{"compound": "a-HfO2 slab with 6.7 surface OH per nm²", "system": "tris(cyclopentadienyl)lanthanum adsorbed, slab cell with a surface area of 1.19 nm²", "method": "transition-state theory on r2SCAN+rVV10", "remark": "not checked against measurements; one patch of a glass that a learned potential made", "Arrhenius activation energy of molecular desorption at 250 °C [eV]": 1.51, "lg(A/s⁻¹) for desorption of the undissociated molecule, T = 250 °C": 18.6, "decadic logarithm of the molecular desorption rate constant in s⁻¹ at 150 °C": 0.6, "decadic logarithm of the molecular desorption rate constant in s⁻¹ at 250 °C": 4.0, "decadic logarithm of the molecular desorption rate constant in s⁻¹ at 350 °C": 6.4, "decadic logarithm of the molecular desorption rate constant in s⁻¹ at 450 °C": 8.0}
{"compound": "pristine (100) surface of TiN", "system": "inhibitor layer of tris(dimethylamino)(methyl)silane (bound by SiMe(NMe2)3 → SiC7H20N3* + ½ H2), slab cell with a surface area of 1.78 nm²", "method": "optB88-vdW//r2SCAN+rVV10", "remark": "r2SCAN+rVV10 missed its lab check on layers' densities and losses; its electronic state is in doubt; this layer may not form", "saturation density of molecules, until sites are exhausted or further molecules bind over 0.5 eV more weakly than the first [molecules per nm²]": 1.1}
{"compound": "clean Ru(0001) surface", "system": "reaction Ta(NtBu)(NMe2)3 → C10H26N4Ta* + H* (by C-H scission; Ta(NtBu)(NMe2)3 = (tert-butylimido)tris(dimethylamido)tantalum) at a full inhibitor layer of (dimethylamino)trimethylsilane (bound by SiMe3(NMe2) → SiC5H14N* + ½ H2; 1.9 per nm²), lateral cell area 1.57 nm², under 10 Pa of gas", "method": "transition-state theory on optB88-vdW//r2SCAN+rVV10", "remark": "not checked against measurements; an unconfirmed saddle; the inhibitors move aside, over an unknown barrier; with estimated vibrations", "Arrhenius Ea of the reaction from the adsorbed state at 250 °C [eV]": 1.22, "base-10 logarithm of the unimolecular rate constant from the adsorbed state in s⁻¹ at 250 °C": -3.0}
{"compound": "a-SiO2 slab with 4.1 surface OH per nm²", "system": "reaction O-H* + GaMe3 → O-GaMe2* + CH4 (GaMe3 = trimethylgallium) at a full inhibitor layer of (dimethylamino)trimethylsilane (bound by SiMe3(NMe2) + H* → SiC3H9* + C2H7N; 2.8 per nm²), lateral cell area 1.45 nm², under 10 Pa of gas", "method": "transition-state theory on HSE06-D3(BJ)//r2SCAN+rVV10", "remark": "not checked against measurements; one patch of a glass that a learned potential made; the slab has a lower form; with estimated vibrations", "Arrhenius Ea of the reaction from the adsorbed state at 250 °C [eV]": 1.62, "base-10 logarithm of the unimolecular rate constant from the adsorbed state in s⁻¹ at 250 °C": -6.6, "log10 of the rate constant of the reverse reaction in s⁻¹ at 250 °C": -6.9, "log10 of the reaction probability at 250 °C": -18.7}
{"compound": "bare W(110)", "system": "reaction [C2H5O]* + MoO2Cl2 → Cl* + [C2H5O]MoO2Cl* at a full inhibitor layer of ethanol (bound by EtOH → C2H5O* + ½ H2; 6.7 per nm²), less one molecule per cell,, 1.48 nm² cell, gas at 10 Pa", "method": "transition-state theory on rev-vdW-DF2//r2SCAN+rVV10", "remark": "not checked against measurements; from a constrained structure, not a true saddle; other bonds change too; the adsorbed precursor is ionized, so this holds only at about one per cell; the reference layer relaxed to a lower form; the top may be a constrained point on the way into the layer; with estimated vibrations", "base-10 logarithm of the per-site net rate in s⁻¹ at 250 °C, assuming no competing reactions": -0.3, "base-10 logarithm of the per-site net rate in s⁻¹ at 400 °C, assuming no competing reactions": -0.4, "base-10 logarithm of the per-site net rate in s⁻¹ at 550 °C, assuming no competing reactions": -0.4}
{"compound": "clean Cu(111) surface", "system": "reaction Ru(C6H6)(chd) → C12H13Ru* + H* (by C-H scission; Ru(C6H6)(chd) = (benzene)(1,3-cyclohexadiene)ruthenium) at a full inhibitor layer of aniline (bound by aniline → C6H6N* + ½ H2; 5.4 per nm²), less one molecule per cell,, lateral cell area 1.48 nm², under 10 Pa of gas", "method": "transition-state theory on optB88-vdW//r2SCAN+rVV10", "remark": "not checked against measurements; a higher saddle may lie on the way; a surface atom is drawn up, over an unknown barrier; an unconfirmed saddle; assumes that the H is carried off; with estimated vibrations", "base-10 logarithm of the per-site net rate in s⁻¹ at 150 °C, assuming no competing reactions": -32.0, "base-10 logarithm of the per-site net rate in s⁻¹ at 250 °C, assuming no competing reactions": -26.0, "base-10 logarithm of the per-site net rate in s⁻¹ at 350 °C, assuming no competing reactions": -21.9}